Calculated properties

We ran DFT-PBEsol on 9M-BaIrO$_3$ and found that its formation enthalpy is -1.7 eV atom⁻¹.